Computed values

Formula  Symmetry  Method  Result
germanium(II) sulfide  P213, no. 198  r2SCAN+rVV10  wavenumber of the lowest optical phonon at the Γ point 57 cm-1; maximum vibrational wavenumber 324 cm-1
rhombohedral Bi2Se3  R-3m  r2SCAN+D4  wavenumber of the lowest optical phonon at the Γ point 39 cm-1; ω_max(Γ) with LO–TO splitting 183 cm-1; average frequency of the IR-active modes 76 cm-1
RbIn4P2  I4/mmm, no. 139  GGA-PBEsol  wavenumber of the lowest optical phonon at the Γ point -6 cm-1; maximum zone-center phonon frequency without the nonanalytic correction 334 cm-1
CsAl2S3Br  C2, no. 5  r2SCAN+rVV10  wavenumber of the lowest optical phonon at the Γ point -13 cm-1; ω_max(Γ) with LO–TO splitting 557 cm-1
RbB2F7  Cm  r2SCAN+rVV10  wavenumber of the lowest optical phonon at the Γ point -25 cm-1; ω_max(Γ) with LO–TO splitting 1318 cm-1
rhombohedral RbGeI3  R3m  r2SCAN+rVV10  wavenumber of the lowest optical phonon at the Γ point 21 cm-1; ω_max(Γ) with LO–TO splitting 170 cm-1; average frequency of the IR-active modes 32 cm-1
ordered PtSe0.5S1.5  R-3m, no. 166  r2SCAN+rVV10  wavenumber of the lowest optical phonon at the Γ point 95 cm-1; ω_max(Γ) with LO–TO splitting 346 cm-1
Zn2(TeO3)Cl2  Pccn, no. 56  r2SCAN+rVV10  wavenumber of the lowest optical phonon at the Γ point 15 cm-1; ω_max(Γ) with LO–TO splitting 804 cm-1; smallest principal static dielectric constant 6.97